Calculated properties

At the r2SCAN level, Al-site La in PtAl$_2$ in Fm$\bar{3}$m (chemical-potential range limited by precipitation of the pure elements or by vacancies forming spontaneously, without other compounds as competing phases) (remark: not checked against measurements; may not be converged with the cell's size) shows a La impurity formation energy in the Pt-rich limit, referenced to bulk La of 0.07 eV and a La impurity formation energy in the Al-rich limit, referenced to bulk La of 1.52 eV.